DFT results

Task: estimate the r2SCAN result for NbIr8 (110) (I4/mmm, tetragonal) (17.4-Å-thick slab).
Answer: mean nearest-neighbour distance 2.694 Å, extent of the slab's atomic coordinates along the surface normal 15.34 Å and minimum distance between any two atoms 2.656 Å

Q: What does HSE06 give for the (010) surface of LaBiO2Se (P21/m) (6.1 Å film)?
A: The mean nearest-neighbour distance is 2.338 Å, the extent of the slab's atomic coordinates along the surface normal is 4.065 Å and the minimum distance between any two atoms is 2.143 Å.

Q: What does PBEsol give for a (0001)-oriented film of Ta5Mo2 (t_film ≈ 13 Å, surface ∥ parent {111}_cubic, outermost Ta → V)?
A: The mean nearest-neighbour distance is 2.634 Å, the geometric thickness (center to center of the outermost atoms) is 11.43 Å and the distance from a substituted site to the nearest host atom in the film is 2.468 Å.

Task: estimate the r2SCAN result for MoPt2 (110) (Immm, orthorhombic) (9.0-Å-thick slab).
Answer: mean nearest-neighbour distance 2.639 Å, extent of the slab's atomic coordinates along the surface normal 6.792 Å and minimum distance between any two atoms 2.526 Å

Q: What does HSE06 give for the (10-10) surface of CsVI3 (P63/mmc) (6.9 Å film) (remark: not the ground state)?
A: The mean nearest-neighbour distance is 3.064 Å, the extent of the slab's atomic coordinates along the surface normal is 4.502 Å and the minimum distance between any two atoms is 2.852 Å.

Task: estimate the PBEsol result for UAsTe (100) (P4/nmm, tetragonal) (10.2-Å-thick slab).
Answer: mean nearest-neighbour distance 2.897 Å, extent of the slab's atomic coordinates along the surface normal 8.431 Å and minimum distance between any two atoms 2.732 Å

Task: estimate the HSE06 result for Ag2CrGaF8 (010) (Cmmm, orthorhombic) (3.8-Å-thick slab).
Answer: mean nearest-neighbour distance 1.987 Å, extent of the slab's atomic coordinates along the surface normal 2.421 Å and minimum distance between any two atoms 1.871 Å

Task: estimate the PBEsol result for Mn2Ga2Ge (10-10) (P-3m1, trigonal) (10.6-Å-thick slab).
Answer: mean nearest-neighbour distance 2.431 Å, extent of the slab's atomic coordinates along the surface normal 9.330 Å and minimum distance between any two atoms 2.394 Å

Task: estimate the r2SCAN result for Ru4RhPt3 (110) (P4mm, tetragonal) (9.5-Å-thick slab).
Answer: mean nearest-neighbour distance 2.597 Å, extent of the slab's atomic coordinates along the surface normal 7.720 Å and minimum distance between any two atoms 2.495 Å

Task: estimate the HSE06+D3 result for a two-dimensional (2D) nanosheet of InBr3 (C2/m, monoclinic) (number of layers: 3).
Answer: mean nearest-neighbour distance 2.689 Å, geometric thickness (center to center of the outermost atoms) 16.23 Å and avg. interlayer spacing 6.563 Å

Q: What does r2SCAN give for MoNi2 (001) (Cmcm, orthorhombic) (10.4-Å-thick slab)?
A: The mean nearest-neighbour distance is 2.516 Å, the extent of the slab's atomic coordinates along the surface normal is 8.311 Å and the minimum distance between any two atoms is 2.511 Å.

Q: What does r2SCAN give for the (11-20) surface of PdTe (R3m) (11.0 Å film)?
A: The mean nearest-neighbour distance is 2.662 Å, the extent of the slab's atomic coordinates along the surface normal is 9.547 Å and the minimum distance between any two atoms is 2.633 Å.

Q: What does PBEsol give for PaCl4 (001) (I4_1/amd, tetragonal) (9.4-Å-thick slab)?
A: The mean nearest-neighbour distance is 2.627 Å, the extent of the slab's atomic coordinates along the surface normal is 8.453 Å and the minimum distance between any two atoms is 2.500 Å.

Q: What does r2SCAN give for GaAlBAs3 (100) (Imm2, orthorhombic) (9.4-Å-thick slab)?
A: The mean nearest-neighbour distance is 2.262 Å, the extent of the slab's atomic coordinates along the surface normal is 8.275 Å and the minimum distance between any two atoms is 2.033 Å.

Q: What does r2SCAN give for the (11-20) surface of LaHfAu2Ga2 (P-6m2) (6.7 Å film)?
A: The mean nearest-neighbour distance is 2.744 Å, the extent of the slab's atomic coordinates along the surface normal is 4.858 Å and the minimum distance between any two atoms is 2.595 Å.

Task: estimate the r2SCAN result for the (001) surface of Pd8AuSn2 (Immm) (6.0 Å film).
Answer: mean nearest-neighbour distance 2.677 Å, extent of the slab's atomic coordinates along the surface normal 4.336 Å and minimum distance between any two atoms 2.632 Å

Q: What does r2SCAN give for Sc5As4Se (010) (Immm, orthorhombic) (10.8-Å-thick slab)?
A: The mean nearest-neighbour distance is 2.671 Å, the extent of the slab's atomic coordinates along the surface normal is 8.483 Å and the minimum distance between any two atoms is 2.605 Å.

Q: What does r2SCAN give for Y3RhIn2Al3 (10-10) (P-62m, hexagonal) (6.2-Å-thick slab)?
A: The mean nearest-neighbour distance is 2.751 Å, the extent of the slab's atomic coordinates along the surface normal is 4.795 Å and the minimum distance between any two atoms is 2.645 Å.

Task: estimate the PBEsol result for the (111) surface of Cs2CeI6 (Fm-3m) (20.3 Å film).
Answer: mean nearest-neighbour distance 3.225 Å, extent of the slab's atomic coordinates along the surface normal 17.01 Å and minimum distance between any two atoms 2.978 Å

Task: estimate the HSE06 result for the (001) surface of ScSeS (C2/m) (20.2 Å film).
Answer: mean nearest-neighbour distance 2.469 Å, extent of the slab's atomic coordinates along the surface normal 18.27 Å and minimum distance between any two atoms 2.356 Å

Q: What does r2SCAN give for the (010) surface of NaMoO3F (P21/m) (7.4 Å film)?
A: The mean nearest-neighbour distance is 1.899 Å, the extent of the slab's atomic coordinates along the surface normal is 9.640 Å and the minimum distance between any two atoms is 1.708 Å.

Task: estimate the r2SCAN result for Cs2Po5 (001) (C2/m, monoclinic) (5.3-Å-thick slab).
Answer: mean nearest-neighbour distance 3.259 Å, extent of the slab's atomic coordinates along the surface normal 3.625 Å and minimum distance between any two atoms 2.956 Å

Q: What does PBEsol give for the (100) surface of CoPtNi2 (I4/mmm) (9.0 Å film)?
A: The mean nearest-neighbour distance is 2.490 Å, the extent of the slab's atomic coordinates along the surface normal is 7.255 Å and the minimum distance between any two atoms is 2.455 Å.

Q: What does HSE06 give for the (100) surface of Cs2HgClBr3 (Immm) (13.6 Å film)?
A: The mean nearest-neighbour distance is 2.979 Å, the extent of the slab's atomic coordinates along the surface normal is 11.55 Å and the minimum distance between any two atoms is 2.629 Å.